## bare Ru(0001) versus amorphous Si3N4 with 4.3 F and 4.3 NH per nm², initial uptake of tricarbonyl(trimethylenemethane)ruthenium after the inhibitor aniline (100 Pa; a layer with a one-molecule gap in each cell wherever it stays), p_precursor = 10 Pa
transition-state theory on r²SCAN+rVV10 (no better than guessing on published processes) results
remark: this method missed its lab check on sticking probabilities; first steps on ideal surfaces, not a film's selectivity; one patch of a glass that a learned potential made; the limits are for a further step that takes 1 s or no time; the slab has a lower form; this approach missed its lab check on selectivity; uptake on Ru(0001) may be too high; uptake on fluorinated Si3N4 may be too low
lower limit of log10 of the uptake rate on Ru(0001) over that on fluorinated Si3N4 (250 °C): 12.9
lower limit of log10 of the uptake rate on Ru(0001) over that on fluorinated Si3N4 (350 °C): 11.6
upper limit of log10 of the uptake rate on Ru(0001) over that on fluorinated Si3N4 (250 °C): 15.1
upper limit of log10 of the uptake rate on Ru(0001) over that on fluorinated Si3N4 (350 °C): 14.3

## gaseous c-Si6H12, name: cyclohexasilane
CCSD(T)//ωB97X-D3(BJ) results
VIE: 9.54 eV
adiabatic ionisation potential (AIP): 8.85 eV
adiabatic electron affinity Eea: 0.15 eV

## gaseous Mg(vinyl)Cl, name: chloro(vinyl)magnesium
binary-encounter-Bethe (BEB) theory on Hartree-Fock orbitals with an ωB97M-V threshold results
remark: not checked against measurements
electron-impact total ionization cross section (TICS) at 10 eV: 0.00418 Å²
electron-impact total ionization cross section (TICS) at 12 eV: 0.503 Å²
electron-impact total ionization cross section (TICS) at 15 eV: 2.12 Å²
electron-impact total ionization cross section (TICS) at 20 eV: 4.76 Å²
electron-impact total ionization cross section (TICS) at 30 eV: 8.11 Å²
electron-impact total ionization cross section (TICS) at 50 eV: 10.5 Å²

## Ga- and Ta-codoped o-ZrO₂ (Pca2₁), Ga at 3.12% and Ta at 3.12% of the cation sublattice, mechanically free, single Zr₃₀GaTaO₆₄ SQS, monodomain, long axis as 1, polarization as 3, sign of P taken from the fluorite reference
DFT-LDA results
remark: not checked against measurements
second-order elastic constant C11: 384 GPa
second-order elastic constant C22: 385 GPa
second-order elastic constant C33: 374 GPa
second-order elastic constant C23: 130 GPa
second-order elastic constant C13: 121 GPa
second-order elastic constant C12: 155 GPa